According to HISS, a near-interface Si vacancy in HfO2/Si(001) (8.5 Å into the Si from interface 2, the lower (001) face of Si against HfO2, at a site bonded to 4 Si) (remark: one site in one model; one charge is only metastable; a nearby site is lower; a lower state of another sort isn't counted; the same calculation in HSE06 missed its lab check) has a defect level (+2/+1) above E_V of silicon of -0.08 eV and a defect level (-1/-2) above E_V of silicon of 1.49 eV.
According to r2SCAN+rVV10, a C atom (in a molecule with no bond to the surface; bonded to 2 H and 2 C; one of 2 alike) of intact adsorbed Ru(EtCp)2 on Ru(0001), with a full layer of H in fcc hollows (coverage 0.99 per nm²) has a shortest C–H bond of 1.09 Å, a distance from C to its farthest bonded H neighbor of 1.10 Å, a shortest C-C bond distance of 1.49 Å, a largest bond length d(C–C) of 1.53 Å and a Δz above the uppermost heavy atom of the adsorbate-free surface of 4.1 Å.
At the LAK on r2SCAN geometries level, an O atom (bonded to 1 In and 2 Ga; to 2 In and 2 Ga without the defect; 2.25 Å from the defect) at an O vacancy (charge +2; the missing O was bonded to 4 Ga; nearest metals Ga at 2.2 Å, Ga at 2.3 Å, Ga at 3.1 Å, Ga at 3.1 Å and Ga at 3.1 Å) in amorphous In-Ga oxide (In:Ga = 1:5) (remark: such values missed their lab check; a learned potential made the glass; includes a lasting rearrangement of the glass) shows a NQCC C_Q for ¹⁷O of 5.18 MHz.
At the r2SCAN with HSE06 band edges level, Ir on Al's site in ScAl7N8 [Cm] (an ordered alloy, on the 2a site with 4 N neighbours at a mean 1.91 Å, in the growth that favours it most, with chemical potentials relative to the elements of 0 eV for Ir and -2.23 eV for Al) (remark: the host itself is unstable; the chemical potentials are unsure; the defect may not keep this charge in a larger cell; an unsure finite-size correction; not checked against measurements) shows a formation energy in the +4 charge state with the Fermi level at the valence band maximum of 1.04 eV.